Simulation summary

We ran r²SCAN on a freestanding sheet of Sb3GaSe4Te2 (remark: doubtful) and found that its electron affinity is 4.55 eV.

We ran RPBE on GaAlO3 (R32, #155) and found that its formation energy is -2.22 eV/atom.

When ordered Hf0.5Zr1.5CSi (Pm, #6) is calculated with PBEsol, the volume is 14.2 Å³/atom.

We ran PW91 on the (110) surface of YCu (Pm-3m) (12.1 Å film) (remark: doubtful: it includes the strain energy of another functional's geometry) and found that its surface energy is 1.28 J/m2.

When the 4H-Ag (0001) surface (P6_3/mmc, #194) (4.7 Å thin film) is calculated with SCC-DFTB (tight binding) (remark: doubtful: the k-mesh, or the interpolation on it, may be too coarse), the density of states within about 0.2 eV of the Fermi level is 0.350 states/eV per atom.

When the InGaMgO4 (11-20) surface (R3m, #160) (8.4 Å thin film) is calculated with PBE (remark: doubtful: it includes the strain energy of another functional's geometry), the surface energy is 1.12 J/m2.

We ran PET-OMat-S+D3(BJ) (machine-learned potential) on Cd6S3Te2Se (P31m, #157) and found that its transverse speed of sound in a polycrystal is 1.493 km/s and its elastic Debye temperature is 164.0 K.

We ran PBEsol on the ordered Ga0.2Al0.8Sb (11-20) surface (R3m, #160) (8.7 Å thin film) and found that its surface energy is 0.60 J/m2.

When the Ba2TiO4 (001) surface (I4/mmm, #139) (6.7 Å thin film) is calculated with HSE06, the ionization energy is 4.19 eV.

We ran rev-vdW-DF2 on a freestanding sheet of SnSi2C3 (Imm2, #44) (1 ML) and found that its mean distance to the nearest neighbour is 1.837 Å, its height between the outermost atoms is 5.817 Å, its lattice constant a is 2.809 Å and its lattice constant b is 3.152 Å.

When ordered Si0.875Ge0.125 (R3, #146) is calculated with LDA, the energy of mixing from Ge and Si in the R-3 structure is 7.361 meV/atom.

When BeAlCo2 (Fm-3m, #225) is calculated with PET-OMat-S (machine-learned potential), the transverse speed of sound in a polycrystal is 4.161 km/s and the elastic Debye temperature is 633.3 K.

When the TiMoN2 (10-10) surface (P-3m1, #164) (7.3 Å thin film) is calculated with LDA, the work function is 4.54 eV.

When the ordered Ge0.25Si0.75 (100) surface (C2/m, #12) (H-terminated 19.0 Å slab) is calculated with MACE-MPA-0 (machine-learned potential), the surface energy relative to the bulk and H2 molecules is 0.114 J/m².

We ran PBE0@PBE on the (110) surface of MgCdSe2 (I-42d) (12.7 Å film) and found that its computed smallest direct gap is 3.474 eV.

When GeSiN2O (Cm, #8) is calculated with PBE+D3, the computed band gap is 3.57 eV.

When ZnInAlO4 (R3m) is calculated with PBE, the lattice constant a is 3.292 Å, the lattice constant c is 25.92 Å, the density is 5.552 g/cm³, the mean distance to the nearest neighbour is 1.968 Å and the shortest distance between two atoms is 1.895 Å.

We ran PBE+D3(BJ) on SbI3Cl5F3 (P1) (remark: doubtful) and found that its hole mass (harmonic mean over directions) is 5.232 m_e.

We ran optB88-vdW on Pb on the Nb site (site 1 of 3) in HfTa2Nb3N6 (Pm, #6) (sublattice concentration 1/6) (remark: doubtful: it includes the strain energy of another functional's geometry) and found that its substitution energy is 6.09 eV.

We ran PBE on the Pb3SSe2 (11-20) surface (P-3m1, #164) (4.3 Å thin film) and found that its mean distance to the nearest neighbour is 2.790 Å, its distance between the film's outermost nuclei is 2.003 Å and its shortest distance between two atoms is 2.730 Å.

When Ti2Si3Ge (C2) is calculated with PET-OMat-S (machine-learned potential), the volume is 14.6 Å³/atom.

When the Mg2CdZn3O6 (10-10) surface (P31m, #157) (14.9 Å thin film) is calculated with LDA (remark: doubtful: it includes the strain energy of another functional's geometry), the surface energy is 1.49 J/m2.

When a freestanding sheet of CrMoAs2I2 is calculated with MACE-MPA-0 (machine-learned potential) (remark: doubtful: the cells may differ in a second way, such as a distortion that only some of them made, so their differences needn't come from the stated change), the formation energy is -0.02 eV/atom.

We ran PBE on the cubic Na2S (110) surface (11.6 Å thin film) and found that its electron affinity is 2.38 eV.